DFT results

vapor-phase Ta(SH) splitting into one tantalum atom and SH
functional: B2GP-PLYP-D3(BJ)//ωB97X-D3(BJ)
remark: not checked against measurements; a ground state's spin is unsure; spin-contaminated; an atom's spin-orbit lowering may be too small
0 K bond dissociation energy: 3.28 eV

the gas-phase dissociation C5Me5H → C5Me5 + H, parent molecule: pentamethylcyclopentadiene
functional: PBE0-D3(BJ)//ωB97X-D3(BJ)
remark: not checked against measurements
0 K bond dissociation energy: 3.12 eV

gas-phase dissociation MoO2Cl(OEt) → MoOCl(OEt) + O
functional: B2GP-PLYP-D3(BJ)//ωB97X-D3(BJ)
remark: not checked against measurements
0 K bond dissociation energy: 6.64 eV

the gas-phase dissociation TeHI → TeI + H
functional: r²SCAN-D4//ωB97X-D3(BJ)
remark: not checked against measurements
0 K bond dissociation energy: 2.44 eV

gas-phase dissociation CH2tBu → tBu + CH2, parent molecule: neopentyl radical
functional: r²SCAN-D4//ωB97X-D3(BJ)
remark: not checked against measurements
0 K bond dissociation energy: 3.71 eV

cleavage of the IrCl(PF3)–PF3 bond in gas-phase IrCl(PF3)2
functional: PBE0-D3(BJ)//ωB97X-D3(BJ)
remark: not checked against measurements; includes a large, rough spin-orbit shift
0 K bond dissociation energy: 2.62 eV

gas-phase dissociation SeMe(SiH3) → SeMe + SiH3
functional: r²SCAN-D4//ωB97X-D3(BJ)
remark: not checked against measurements
0 K bond dissociation energy: 2.99 eV

splitting of a free SnF3 molecule into neutral SnF2 and F fragments
functional: ωB97M-V//ωB97X-D3(BJ)
remark: not checked against measurements
0 K bond dissociation energy: 2.57 eV

the gas-phase dissociation Zn(acac) → Zn + acac, acac: acetylacetonato
functional: ωB97M-V//ωB97X-D3(BJ)
remark: not checked against measurements
0 K bond dissociation energy: 1.63 eV

cleavage of the Rh(NO)–CO bond in gas-phase Rh(CO)(NO)
functional: ωB97M-V//ωB97X-D3(BJ)
remark: not checked against measurements
0 K bond dissociation energy: 1.66 eV

gas-phase dissociation Mo(CO)3(CNMe) → Mo(CO)3 + CNMe, CNMe: methyl isocyanide
functional: ωB97M-V//ωB97X-D3(BJ)
remark: not checked against measurements
0 K bond dissociation energy: 1.66 eV

gas-phase dissociation V(vinyl)Cl3 → V(vinyl)Cl2 + Cl
functional: ωB97M-V//ωB97X-D3(BJ)
remark: not checked against measurements; unsure, as CCSD(T) disagrees
0 K bond dissociation energy: 3.02 eV

gas-phase dissociation Si(nPr)(OMe) → Si(nPr) + OCH3
functional: ωB97M-V//ωB97X-D3(BJ)
remark: not checked against measurements
0 K bond dissociation energy: 4.71 eV

gas-phase dissociation HfI(NMe2)3 → HfI(NMe2)2 + NMe2
functional: ωB97M-V//ωB97X-D3(BJ)
remark: not checked against measurements
0 K bond dissociation energy: 4.30 eV

gas-phase dissociation Rh(iPr-amd)(CO) → Rh(CO) + iPr-amd, iPr-amd: N,N'-diisopropylacetamidinato
functional: r²SCAN-D4//ωB97X-D3(BJ)
remark: not checked against measurements
0 K bond dissociation energy: 3.37 eV

splitting of a free SeF2 molecule into neutral SeF and F fragments
functional: ωB97M-V//ωB97X-D3(BJ)
remark: not checked against measurements
0 K bond dissociation energy: 3.54 eV